1. trigonal Ga₃Te₂S [P3̄m1]: r²SCAN mean atomic volume 22.7 Å^3/atom
2. rhombohedral CoNiSi₄ [R3̄m], under uniaxial strain of -0.5% in the [11̄00] direction: SevenNet-0 (machine-learned potential) mean atomic volume 13.1 Å^3/atom